According to r2SCAN meta-GGA, black ZnP$_{2}$ has a phonon thermal conductivity κ$_{ph}$ in the direction where it is highest, from the Boltzmann equation with r2SCAN at 300 K of 20.44 W/(m·K).
At the r2SCAN meta-GGA level, the Ru-Os compound Ru$_{8}$Os (space group I4/mmm) shows a ρ of 13.54 g/cc, a formation energy with respect to competing phases of 127 meV atom⁻¹, an E$_{coh}$ per atom of 6.38 eV per atom and a DOS(E$_{F}$) of 1.09 per eV per atom.